Simulation summary

Crystal	Symmetry	Case	Functional	Remark	Result
hydroxyl-covered monoclinic HfO$_2$(-111) with OH densities of 2.3 nm⁻² (terminal) and 2.3 nm⁻² (bridging)	-	surface Hf atom (bonded to 6 O, and to O of the adsorbate; 1.6 Å below the adsorbate-free surface's top heavy atom) beside intact adsorbed O3, adsorbate coverage of 0.76 per nm²	r²SCAN ΔSCF on r²SCAN+rVV10 geometries	its lab check passed, but had no case like this; less sure for a transition metal in a compound	core-level Hf 4f7/2 binding-energy shift (relative to the substrate's own line) 0.39 eV; initial-state part of the Hf 4f7/2 shift (relative to the substrate's own line) 0.30 eV; final-state (screening) part of the Hf 4f7/2 shift (relative to the substrate's own line) 0.09 eV
one H$_2$ molecule + free-standing holey graphene (six-atom ring vacancy, 6 rim atoms each decorated with a single H)	-	-	HSE06-D3(BJ) on r²SCAN+rVV10 geometries	r2SCAN+rVV10 missed its lab check on the few such cases measured; partly strain, at r2SCAN+rVV10's lattice constant	energy relative to the free gas (at the transition state for passing through) 0.55 eV; barrier to pass through the sheet from its physisorption well 0.63 eV
cleavage of the bond to I in SiI$_2$N(C(CH$_3$)(NCH(CH$_3$)$_2$))(CH(CH$_3$)$_2$)* yielding SiIN(C(CH$_3$)(NCH(CH$_3$)$_2$))(CH(CH$_3$)$_2$)* and one I adatom on the Ni-terminated δ-Ni$_2$Si(100) slab (bulk axes b < a < c)	-	-	harmonic transition-state theory on rev-vdW-DF2	this method missed its lab check on barriers	log10 of the forward rate constant in s⁻¹ (200 °C) 9.9; log10 of the forward rate constant in s⁻¹ (300 °C) 10.3; log10 of the forward rate constant in s⁻¹ (400 °C) 10.6; log10 of the backward rate constant in s⁻¹ (300 °C, per site at unit coverages) -0.3
low-density a-InGaZnO$_4$ containing one V_O, ρ = 5.24 g cm⁻³	-	168-atom supercell, sample 3	DD-PBE0	a learned potential made the glass; not checked against measurements; corrected for the glass's own relaxation	long-range migration barrier from the deepest site (charge +2) 1.86 eV
α-cristobalite SiO$_2$(101) surface with 4.9 single silanol groups per nm²	-	C atom (in a molecule with no bond to the surface; bonded to N and 2 C; C-N 1.37 Å, C-C 1.40 to 1.41 Å) of intact adsorbed benzotriazole, adsorbate coverage of 0.61 per nm²	r²SCAN ΔSCF on r²SCAN+rVV10 geometries	not checked against measurements	core-level C 1s binding-energy shift (relative to C bonded to N and 2 C in gaseous benzotriazole, 1.38, 1.40 and 1.41 Å from its heavy neighbours) 0.18 eV; initial-state part of the C 1s shift (relative to C bonded to N and 2 C in gaseous benzotriazole, 1.38, 1.40 and 1.41 Å from its heavy neighbours) 0.81 eV; final-state (screening) part of the C 1s shift (relative to C bonded to N and 2 C in gaseous benzotriazole, 1.38, 1.40 and 1.41 Å from its heavy neighbours) -0.63 eV
a-InGaZnO (In:Ga:Zn = 1:3:2)	-	O atom (bonded to 2 In and 1 Ga; 3.95 Å from the defect) at an O vacancy (charge 0; the missing O was bonded to 1 In, 1 Ga and 1 Zn; nearest metals Zn at 1.7 Å, In at 2.0 Å, Ga at 2.6 Å, Zn at 3.2 Å and Ga at 3.6 Å)	LAK on r²SCAN geometries	such values missed their lab check; a learned potential made the glass	quadrupole coupling C_Q of ¹⁷O 3.53 MHz
beta-Ga$_2$O$_3$	C2/m	point defect Au$_{\mathrm{Ga}}$, ground-state configuration in each charge state	DFT-HSE06	not checked against measurements	lowest principal value of the elastic dipole (positive if it expands the crystal) (charge +2, Fermi level at the valence band top) 2.3 eV; middle principal value of the elastic dipole (positive if it expands the crystal) (charge +2, Fermi level at the valence band top) 6.1 eV; highest principal value of the elastic dipole (positive if it expands the crystal) (charge +2, Fermi level at the valence band top) 6.8 eV
NiTe	R-3m	at the r2SCAN equilibrium geometry	r²SCAN + Boltzmann transport with a constant mean free path	this method missed its lab check; without dispersion, so weakly bound layers or chains may lie too far apart	ordinary weak-field Hall coefficient at 295 K (negative if electron-like) (field along a) 1.56 ×10⁻¹⁰ m³/C; ordinary weak-field Hall coefficient at 295 K (negative if electron-like) (field along c) 2.35 ×10⁻¹⁰ m³/C; ordinary weak-field Hall coefficient at 295 K (negative if electron-like) (averaged over directions) 1.82 ×10⁻¹⁰ m³/C